MS-B86bl gives Cs_K× in rhombohedral cesium potassium mercury arsenide Cs2K2HgAs2 (space group R-3m, #166) (relative to the pure elements, supercell of 28 atoms) (remark: doubtful: it includes the strain energy of another functional's geometry) a defect formation energy of 0.2 eV.
PBEsol+DMFT gives tetragonal vanadium nickel silicide VNi6Si (space group P4/mmm, #123) a largest lasting moment of a d shell in the paramagnet of 0.356 μB and a largest instantaneous moment of a d shell of 1.891 μB.
DFT (LDA) predicts that a neutral Se vacancy (site 6 of 7) in In2Ga6Se7S (space group P3m1) (48-atom cell, from the pure elements) (remark: doubtful: it includes the strain energy of another functional's geometry) has a defect formation energy of 3.0 eV.
DFT-HSE06 predicts that the (10-10) surface of CaY2Cu6 (space group P6/mmm) (18.8 Å film) (remark: doubtful: it includes the strain energy of another functional's geometry) has a surface energy of 1.2 J/m².
DFT-r2SCAN predicts that the (11-20) surface of ScVB4 (space group P6/mmm) (4.5 Å film) has a surface energy of 3.4 J/m².
r2SCAN+D4 predicts that V_In× (site 7 of 7) in trigonal ordered In0.875Ga0.125Se (space group P3m1, #156) (relative to the pure elements, supercell of 48 atoms) has a defect formation energy of 2.8 eV.
r2SCAN+D4+SOC gives V_Cu× (next to 6 Ag and 6 Cu) in trigonal Ag-Cu compound Ag2Cu7 (space group P-31m, #162) (27-atom simulation cell, Ag-rich chemical potentials) (remark: doubtful: it includes the strain energy of another functional's geometry) a defect formation energy of 0.8 eV.
rVV10 predicts that monoclinic tantalum tin sulfide TaSn3S8 (space group C2/m, #12) has a volume of 23 Å³ per atom.
DFT-PBEsol predicts that tetragonal Ti-V-Ir compound Ti4VIr3 (space group I4/mmm, #139) has an energy of formation of -0.8 eV per atom.
DFT-HSE06 predicts that the (10-10) surface of In2AlAs3 (space group P-3m1) (16.9 Å film) has a work function of 4.5 eV.
DFT-HSE06 gives the (110) facet of orthorhombic Hf3SiC (space group Cmcm, #63) (film 9.7 angstroms in thickness) (remark: doubtful: it includes the strain energy of another functional's geometry) a surface energy of 2.6 J/m².
HSE06+D3(BJ) gives H_i× in monoclinic Mo3WSe7Te (space group Pm, #6) (relative to the pure elements, supercell of 24 atoms) (remark: doubtful: it includes the strain energy of another functional's geometry) a defect formation energy of 1.1 eV.
rev-vdW-DF2 gives the (10-10) facet of trigonal Nb6CN2 (space group P-31m, #162) (film 9.2 angstroms in thickness) a density of states within about 0.2 eV of the Fermi level of 0.682 states/eV per atom.
DFT-HSE06 predicts that monoclinic Ba-Ca-Mg compound BaCaMg (space group C2/m, #12) has a density of states within about 0.4 eV of the Fermi level of 0.994 states/eV per atom.
DFT-HSE06 predicts that monoclinic Co-Ru-Ag-Cu compound CoRu3Ag6Cu6 (space group Pm, #6) has a density of states within about 0.4 eV of the Fermi level of 0.355 states/eV per atom, a spin polarisation near the Fermi level of -22.32 % and a largest spin moment on one atom of 2.240 μB.
DFT-r2SCAN gives Ca_Sr (8-fold site) in orthorhombic strontium palladium phosphide Sr3PdP4 (space group Immm, #71) (1 out of 12) a lattice constant a of 4.639 Å, a lattice constant b of 5.527 Å, a lattice constant c of 15.21 Å, a mean distance from the doped site to its 8 nearest neighbours of 3.091 Å and a change in volume per atom of -0.847 %.
DFT-r2SCAN predicts that Cl_S in a sheet of hafnium sulfide HfS2 (1 out of 24) has a substitution energy of 0.0 eV.
DFT-HSE06 predicts that hexagonal Cu-Zn compound Cu7Zn2 (space group P-62m, #189) (remark: doubtful: it includes the strain energy of another functional's geometry) has an energy of formation of 0.0 eV per atom.
MS0 predicts that SnPtO4 (space group Cmmm) (remark: doubtful: it includes the strain energy of another functional's geometry) has an energy of formation of -1.2 eV per atom.
optB88-vdW predicts that V_Sc× (site 2 of 3) in monoclinic yttrium scandium aluminum nitride YSc3Al4N8 (space group Cm, #8) (relative to the pure elements, supercell of 64 atoms) (remark: doubtful: it includes the strain energy of another functional's geometry) has a defect formation energy of 8.3 eV.
r2SCAN+SOC gives H_i× in triclinic V8Ti2GeSi5 (space group P1, #1) (32 atoms per supercell) a density of states within about 0.4 eV of the Fermi level of 0.707 states/eV per atom.
DFT-r2SCAN predicts that orthorhombic technetium bromide TcBr3 (space group Pmmn, #59) has a density of states within about 0.4 eV of the Fermi level of 0.860 states/eV per atom.
r2SCAN+SOC predicts that Li_Pd in L12 Pd3Ti (space group Pm-3m, #221) (1 out of 24) has a substitution energy of 1.0 eV.
DFT-PBEsol gives tetragonal strontium cobalt antimonide SrCo2Sb2 (space group I4/mmm, #139) a bulk modulus of 79 GPa.